Calculated properties

crystal  case  method  remark  initial-state Y 3d BE shift vs. the perfect crystal (avg. of 2 atoms, 3.0 Å from defect center) [eV]  initial-state Y 3d BE shift vs. the perfect crystal (avg. of 2 atoms, 4.6 Å from defect center) [eV]  Y 3d XPS binding energy shift from the pristine host (initial-state approximation, one atom 5.2 Å away from the defect center) [eV]
cubic yttrium sesquioxide  Zr_Y–V_Y complex, charge state -2, on the Y site with 6 O neighbors at 2.28 Å and the Y site with 6 O neighbors at 2.25–2.33 Å  r2SCAN  such values missed their lab check, which had only other elements  -0.58  -0.81  -0.80